First-principles data

Task: estimate the detailed balance with unit sticking on r2SCAN+rVV10//rev-vdW-DF2 result for Al(C2H5)2Br adsorbed on Al-terminated Al3Ta(110) (remark: the same calculation in rev-vdW-DF2 missed its lab check on binding energies; some starts fell apart, so it may be short-lived).
Answer: log10 of the thermal desorption rate constant k_des in s⁻¹ at 200 °C -1.4, log10 of the thermal desorption rate constant k_des in s⁻¹ at 300 °C 2.0 and log10 of the thermal desorption rate constant k_des in s⁻¹ at 400 °C 4.3

Q: What does HSE06 (relaxed in HSE06) give for an O vacancy in amorphous In-Ga-Zn oxide (In:Ga:Zn = 3:1:1) (168-atom sample no. 6, Fermi level at the conduction band minimum, against ½O2) (remark: a learned potential made the glass; not checked against measurements)?
A: The E_form,min + E_mig (long-range), charge +2 is 3.44 eV.

Q: What does DFT-HSE06 give for the Al_Si-B_Si complex in Si (silicon) (charge -1, spin 1/2, about C3v symmetry, nucleus: Si with 4 Si at 2.36 to 2.37 Å, 6.11 Å from the atom with the most spin, mean of 3 alike) (remark: probably depends on the cell's size; the isotropic part lacks core polarization)?
A: The smallest-magnitude principal value of the ²⁹Si hyperfine tensor is -0.69 MHz, the intermediate-magnitude principal value of the ²⁹Si hyperfine tensor is -0.78 MHz and the ²⁹Si principal hyperfine coupling constant of largest magnitude is -9.21 MHz.

Q: What does r2SCAN+rVV10 on rev-vdW-DF2 geometries give for an ordered monolayer of the phosphonic acid C6H2F5O3P (R-PO(OH)2 → RPO3H* + ½ H2, R = pentafluorophenyl) on clean Cu(111) (molecules packed at 3.64 per nm², 2 to a cell) (remark: not checked against measurements)?
A: The grafting energy per molecule from the vapour onto the ungrafted surface (favourable when negative) is -2.05 eV and the substrate work function before coating is 4.93 eV.

Q: What does HSE06 on r2SCAN geometries give for an In atom (neighbours O at 2.13, 2.13, 2.15, 2.16, 2.23 and 2.27 Å; nearest metal Zn at 3.07 Å; 3.29 Å from the defect) at an O vacancy holding one H (charge 0; as H on metal; the missing O was bonded to 1 Ga and 3 Zn; nearest metals Ga at 1.8 Å, Zn at 2.0 Å, Zn at 2.0 Å, Zn at 2.6 Å and In at 3.3 Å) in amorphous oxide with a metal composition of In:Ga:Zn = 1:3:6 (remark: not checked against measurements; a learned potential made the glass; this method's Ga and In couplings were 30 to 70% too small in two measured radicals; the isotropic part lacks core polarization; this form is never the stable one in HSE06)?
A: The A_iso(¹¹⁵In) is 39.5 MHz, the smallest-magnitude principal value of the ¹¹⁵In hyperfine tensor is 37.6 MHz, the intermediate-magnitude principal value of the ¹¹⁵In hyperfine tensor is 37.7 MHz and the ¹¹⁵In A-tensor principal value (largest by absolute value) is 43.1 MHz.

Task: estimate the HSE06 at r2SCAN's lattice result for the point defect B_Si in zircon-type hafnium silicate (-1 charge state, point group D2d).
Answer: average distance between the defect B atom and 4 neighboring O atoms 1.508 angstrom

Task: estimate the HSE06 on r2SCAN geometries result for SiGe (F-43m) with Al on 6.25% of the Si sites (1.5×10²¹ cm⁻³) (ordered alloy, periodic array of neutral dopants, at the undoped r2SCAN lattice, no spin-orbit coupling) (remark: not checked against measurements).
Answer: hole Fermi energy Ev − EF of the undoped host at equal hole density in the rigid-band approximation 0.446 eV and g(EF) of the undoped host in the rigid-band model at equal hole concentration 5.4e+21 per eV per cm³

Q: What does PBE0-D3(BJ)//ωB97X-D3(BJ) give for the gas-phase ion-pair formation e⁻ + MgH(OMe) → MgH⁺ + OCH3⁻ + e⁻ (remark: not checked against measurements)?
A: The 0 K thermochemical threshold energy is 9.55 eV.